At the r2SCAN+rVV10 level, Ag2PbSeS (I4cm) shows an average net Bader charge per Ag atom of 0.33 e, an average net Bader charge per Pb atom of 0.95 e, an average net Bader charge per Se atom of -0.80 e and an average net Bader charge per S atom of -0.81 e.

At the r2SCAN level, ScCoNiIn (F-43m) shows a Sc 3d projected DOS at the Fermi level (states/eV per Sc atom) of 0.45, a Co 3d projected DOS at the Fermi level (states/eV per Co atom) of 0.24, a Ni 3d projected DOS at the Fermi level (states/eV per Ni atom) of 0.34, an In 5s projected DOS at the Fermi level (states/eV per In atom) of 0.023 and an In 5p projected DOS at the Fermi level (states/eV per In atom) of 0.26.

At the r2SCAN+U+rVV10 level, CsTl2MnBr5 (I4/mcm) shows a maximum integrated spin magnetization within an atomic sphere of 4.40 Bohr magnetons.

According to r2SCAN+rVV10, Y7PtBr12 (R-3, #148) has a minimum yttrium–platinum bond distance d_min of 2.68 Å and a minimum yttrium–bromine bond distance d_min of 2.86 Å.